amorphous InGaZnO4 (cooled at 270 K/ps), Ga atom (bonded to 5 O; to 4 O without the defect; 3.35 Å from the defect) at an O vacancy (charge +2; the missing O was bonded to 1 In and 2 Ga; nearest metals Ga at 2.1 Å, In at 2.2 Å, Ga at 2.4 Å, Zn at 3.0 Å and Ga at 3.0 Å) by r²SCAN (remark: such values missed their lab check; a learned potential made the glass; includes a lasting rearrangement of the glass) → C_Q (e²qQ/h) of ⁷¹Ga 10.1 MHz, asymmetry ηQ of the quadrupole coupling tensor 0.69